interstitial fluorine at the Σ = 5 (310)[001] symmetrical tilt grain boundary in fluorite-type NiSi<sub>2</sub>, A = 0.92 nm² per solute
functional: PBEsol
remark: not checked against measurements
E<sub>seg</sub>,min (bulk interstitial reference in NiSi<sub>2</sub>, negative = bound): -2.07 eV

interstitial N at the coincidence interface of Si-terminated NiSi2(111) with Ti-terminated TiN(111), one solute atom per 0.88 nm², matched at 7:12 surface cells, rotated by 10.9°, TiN strained by -2.8% and -2.8%
functional: RPBE
remark: not checked against measurements; an idealized interface, with no sites tried inside the TiN
E<sub>seg</sub>,min (bulk interstitial reference in NiSi<sub>2</sub>, negative = bound): -2.06 eV